[r2SCAN+rVV10] Si(100)-(2×1) surface made up of H–Si–Si–OH dimers with all OH groups on one side of the row, band of the C-C stretch of CH3 bonded to C (mixed with the N-C stretch of CH2 bonded to C and N; the lower in wavenumber of 2 such; one mode per cell) at the reacting site after the step O-H* + Hf(NEtMe)4 → O-Hf(NEtMe)3* + HNEtMe, 1.2 nm² cell (remark: the product may have lower forms): avg. bond length (stretching bonds) = 1.525 Å, Cartesian interatomic force constant along the bond = 17.5 eV/Å², participation of the named motion in the band = 31 %
[PBEsol] hydroxylated (101) face of α-cristobalite SiO2 with 4.9 OH nm⁻² present as single silanols, band of the Sn-O stretch of OH bonded to Hf and Sn (one mode per cell) at the reacting site after the step Sn-O-H* + HfCl4 → Sn-O-HfCl3* + HCl (earlier: SnCl4 binds at O-H and loses Cl as HCl, then H2O replaces the grafted group's Cl with OH, releasing HCl (three times)), 1.6 nm² cell (remark: the product may have lower forms): avg. bond length (stretching bonds) = 2.100 Å
[PBEsol] Ge(100)-(2×1) surface made up of H–Ge–Ge–OH dimers with all OH groups on one side of the row, band of the O-H stretch of weakly hydrogen-bonded OH bonded to Ge (one mode per cell) at the reacting site after the step O-H* + HfCl4 → O-HfCl3* + HCl, 1.3 nm² cell (remark: the product may have lower forms): avg. bond length (stretching bonds) = 0.988 Å
[r2SCAN+rVV10] amorphous Si3N4 with surface NH2 (4.3 nm⁻²) and NH (4.3 nm⁻²), band of the antisymmetric N-H stretch of NH2 bonded to Si (the higher in wavenumber of 2 such; one mode per cell) at the reacting site before the step N-H* + HfCl4 → N-HfCl3* + HCl, 1.2 nm² cell (remark: one small patch, and a learned potential made the glass): avg. bond length (stretching bonds) = 1.011 Å, Cartesian interatomic force constant along the bond = 41.9 eV/Å²
[rev-vdW-DF2] adsorbate-free Ru(0001), band of the antisymmetric C-H stretch of CH3 bonded to In (4 modes per cell) at the reacting site after the step InMe3 → InMe2* + Me*, 1.0 nm² cell (remark: the product may have lower forms): avg. bond length (stretching bonds) = 1.100 Å
[PBEsol] a-InGaZnO4 surface at a coverage of 6.9 OH/nm², band of the Ga-O stretch of OH bonded to Ga (mixed with the rock of CH3 bonded to Ga; the higher in wavenumber of 2 such; one mode per cell) at the reacting site before the step O-GaMe2* + H2O → O-GaMe(OH)* + CH4 (earlier: GaMe3 binds at O-H and loses Me as CH4), 1.2 nm² cell (remark: one small patch, and a learned potential made the glass): avg. bond length (stretching bonds) = 1.782 Å
[PBEsol] hydroxylated monoclinic HfO2(-111), with 2.3 terminal OH and 2.3 bridging OH per nm², band of the O-H stretch of weakly hydrogen-bonded OH bonded to Al and Hf (one mode per cell) at the reacting site after the step O-H* + AlEt3 → O-AlEt2* + C2H6, 1.3 nm² cell (remark: the product may have lower forms): avg. bond length (stretching bonds) = 0.979 Å
[rev-vdW-DF2] OH-terminated α-Al2O3(0001) with 15.3 bridging OH nm⁻², band of the O-H stretch of weakly hydrogen-bonded OH bonded to two Al (one mode per cell) at the reacting site after the step O-H* + MoOCl4 → O-MoOCl3* + HCl, 1.4 nm² cell (remark: the product may have lower forms): avg. bond length (stretching bonds) = 0.978 Å